First-principles data

With v2-sregTM, we obtain for FeMn3Ni3 (R3m) (+0.8% [0001] uniaxial strain) a density of states N(E) averaged over approximately E_F ± 0.2 eV of 1.524 states/eV per atom.
With PET-OMat-S (machine-learned potential), we obtain for Ba5SnS6 (C2/m) a lowest q = 0 optical phonon frequency ν_opt (minus sign if imaginary) of -46.99 cm^-1.
Calculations on MoAlF6 (Fm-3m) with DFT-r2SCAN yield a largest single-site spin moment (m_max) of 2.597 μ_B.
Calculations on CoAu4Mg3 (I4/mmm) with SevenNet-l3i5 (machine-learned potential) yield a V/N of 17.4 Å³ per atom.